Simulation summary

r2SCAN run on CaF2 (Fm-3m, no. 225), interstitial aluminum (Al_{i}), at the lowest point of the migration energy curve (remark: a rival form or path lies close; not checked against measurements) finished: lowest of the three principal elastic dipole components, charge +1, Fermi level pinned to the VBM (positive = lattice dilation) = 11.3 eV, intermediate principal value of the elastic dipole tensor (positive = expansive) for charge state +1, Fermi level at the VBM = 11.3 eV, largest eigenvalue of the defect force-dipole tensor at charge +1, with the Fermi level at the valence band edge (positive when the defect expands the lattice) = 16.6 eV
r2SCAN on HSE06 geometries run on monoclinic ZrO2, zirconium-site magnesium neighboring oxygen-site carbon (MgZr–CO), charge +1, spin 1/2, on the O site with 3 Zr at a mean 2.09 Å, about C1 symmetry, nucleus: Mg with 4 O at 1.95 to 2.05 Å and 1 C at 2.10 Å, part of the defect, 2.1 Å from the atom with the most spin (remark: this charge is never the stable one) finished: N↑ − N↓ in the atom's Voronoi cell = 0.077 electrons
ωB97M-V/SMD//B3LYP-D4 run on the aqueous cleavage of the Si-O bond of Si(OH)F2-OSiH3 (a cluster model of SiO2) by HF, 1 further explicit water, etchant at 1 mol/L, associative path (remark: this method missed its lab check) finished: gas-phase electronic contribution to the activation free energy at 25 °C = 36.5 kJ mol⁻¹, contribution of implicit solvation to the free energy of activation at 25 °C = -42.9 kJ mol⁻¹, ΔZPVE term in ΔG‡ (25 °C) = 9.7 kJ mol⁻¹, thermal enthalpy contribution to ΔG‡ at 25 °C = -3.6 kJ mol⁻¹, entropy correction (-TΔS) to the Gibbs activation energy at 25 °C = 50.6 kJ mol⁻¹
optB86b-vdW run on vertical heterostructure of one ZrSe2 monolayer on one polar α-In2Se3-type Ga2Se3 monolayer, 1×1 cell on a 1×1 polar layer, mismatch taken up by the polar layer, as its dipole flips from pointing away from ZrSe2 to pointing at it (remark: not checked against measurements; rough, as the gap is nearly or fully closed) finished: electrostatic potential step change, top minus bottom vacuum = 1.866 V
r2SCAN ΔSCF on r2SCAN+rVV10 geometries run on α-cristobalite SiO2(101) slab with single (Q3) silanols at a coverage of 4.9 nm⁻², C atom (in C7H9MgO3; bonded to O and 3 C) of the adsorbed product of the step O-Mg(EtCp)* + O3 → O-Mg(EtCpO3)* (earlier: Mg(EtCp)2 binds at O-H and loses EtCp as EtCpH), coverage = 0.61/nm2 (remark: its lab check passed, but had no case like this; the product may have lower forms) finished: C 1s BE (vs. E_vac of the adsorbate-free surface, one-point calibration to experiment) = 291.24 eV
r2SCAN run on B on W's site in amorphous Ni55W45, mean over sites (remark: a learned potential made the glass) finished: electrons lost by B according to Bader charge analysis = -0.70 e, volume enclosed by the zero-flux surfaces around B = 10.0 Å^3, magnetic moment per B atom = 0 Bohr magnetons, distance from B to its nearest neighbor = 2.13 Å
rev-vdW-DF2 run on CH3CH2I* → C2H5* + I* on Ru(0001) precovered with 5.9 Cl/nm², A = 1.02 nm² (remark: this method missed its lab check on clean surfaces' barriers) finished: activation energy from the adsorbed reactant = 0.99 eV, reverse barrier height, E_b,rev, from products at infinite separation on the surface = 1.89 eV, change in apparent activation energy relative to the clean surface, both measured from the gas phase = 1.18 eV
r2SCAN run on Ga-Zn-O in the amorphous phase (Ga:Zn at. ratio 1:5), Zn atom (bonded to 4 O; 3.11 Å from the defect) at an O vacancy (charge +2; the missing O was bonded to 5 Zn; nearest metals Zn at 2.3 Å, Zn at 2.3 Å, Zn at 2.4 Å, Zn at 2.6 Å and Zn at 2.7 Å) (remark: such values missed their lab check; a learned potential made the glass; includes a lasting rearrangement of the glass) finished: ⁶⁷Zn quadrupole coupling constant (C_Q) = 13.0 MHz, quadrupolar asymmetry = 0.64